formula & space group & method & average altermagnetic splitting ⟨ΔE⟩ from HSE06 [eV] \\
\hline
Fe$_{2}$VO$_{5}$ & No. 15 & a test of r2SCAN+U's magnetic order (no splitting calculated) & 0.000 \\